Simulation summary

Hf0.5Zr0.5O2 with the monoclinic P21/c structure and dual cation substitution by Si (3.12%) and Ce (3.12%), no applied stress, one SQS realization with cell contents Hf15Zr15SiCeO64 | r2SCAN+rVV10 | average Bader charge per Si atom 3.29 e | average Bader charge per Hf atom 2.72 e | average Bader charge per Zr atom 2.68 e | average Bader charge per Ce atom 2.41 e | average Bader charge per O atom -1.36 e
monoclinic (P21/c) ZrO2 with Si on 3.12% of the cation sites and Ti on 3.12% of the cation sites, stress-free, one quasi-random Zr30SiTiO64 cell | r2SCAN+rVV10 | average Bader charge per Si atom 3.29 e | average Bader charge per Zr atom 2.68 e | average Bader charge per Ti atom 2.34 e | average Bader charge per O atom -1.35 e